Simulation summary

crystal  symmetry  functional  formation energy [eV/atom]
Zn3Ni2U  Imm2  DFT-r2SCAN  -0.17